First-principles data

La8IrSn2 [C2/m] / DFT-r2SCAN / magnetic moment per atom 0.06 μB/atom
Cs6TaP4 [P6_3mc] / r²SCAN+rVV10 / magnetic moment per atom 0.08 μB/atom
CrTi2Te4 [C2/m] / DFT-r2SCAN / magnetic moment per atom 0.86 μB/atom
YMn2Si [R3m] / DFT-r2SCAN / magnetic moment per atom 0.00 μB/atom